Calculated properties

RPBE gives the Σ75 (7-51)[11-2] symmetric tilt grain boundary in rock-salt TiN (remark: not checked against measurements) an ideal work of separation of 2.36 J m-2.

r2SCAN meta-GGA predicts that the Σ11 (441)/(-2-25)[1-10] asymmetric tilt grain boundary in bcc Ta (remark: not checked against measurements; may depend on the cell's size) has an ideal work of separation of 4.22 J m-2.